- ordered In0.5Ga0.5P (Pm, no. 6), neutral vacancy on the In sublattice (VIn) (site 2 of 3), 24-atom cell, from the pure elements: optB88-vdW (remark: doubtful: it includes the strain energy of another functional's geometry) defect formation energy 2.80 eV
- wulfenite (PbMoO4) (I41/a), (001) surface, 9.0 Å film: PBE (remark: doubtful: it includes the strain energy of another functional's geometry) specific surface energy 0.31 J m⁻²